1. bixbyite indium oxide, Sc substituting for In (ScIn), charge +1, spin 1/2, on the In site with 6 O at a mean 2.19 Å, about C1 symmetry, nucleus: In with 6 O at 2.14 to 2.35 Å, 2.35 Å from the atom with the most spin, mean of 2 alike: DD-PBE0 on HSE06 geometries (remark: the isotropic part lacks core polarization) isotropic ¹¹⁵In hyperfine coupling a -46.3 MHz, axial ¹¹⁵In hyperfine coupling b (A∥ = a + 2b) 1.16 MHz